1. InGa4As2Sb3(100) slab (I-4m2), 6.4 Å film: HSE (remark: doubtful: it includes the strain energy of another functional's geometry) surface formation energy 0.54 J/m2
2. Mg2Pt5Cu (I4/mmm): LDA density of electronic states g(E) within roughly 0.4 eV on either side of the Fermi level 0.606 states/eV per atom
3. Ba2PdSn6 (P-3m1): GGA-PBEsol elastic modulus C33 91.85 GPa, elastic modulus C44 27.55 GPa, Voigt-Reuss-Hill Poisson ratio ν_VRH 0.258, polycrystalline P-wave velocity 3.266 km s⁻¹, transverse sound velocity vt of the polycrystalline aggregate 1.867 km s⁻¹, elastic Debye temperature θD 204.5 K
4. Pt3TeS4Se (R3), atomically thin sheet, 2 layers: vdW-DF-cx (remark: doubtful) ionisation energy 4.77 eV
5. ThPtAl (P-62m), (10-10) surface, 12.5 Å film: GGA-PBEsol density of electronic states g(E) within roughly 0.2 eV on either side of the Fermi level 0.695 states/eV per atom
6. ScNi2Ge3(101) slab (I4/mmm), 7.7 Å film: HSE theoretical band gap 0.00 eV
7. Y2Pt3Cu (P6_3/mmc): SevenNet-l3i5 (machine-learned potential) bulk modulus 137 GPa
8. PdGaAl (I4mm): SevenNet-l3i5 (machine-learned potential) V/N 15.5 A^3/atom